TPSS gives BaCd2C3N6 (C2/m) (remark: doubtful: it includes the strain energy of another functional's geometry) an energy of mixing from CdCN2 and BaCN2 in the R-3m structure of 14.15 meV/atom.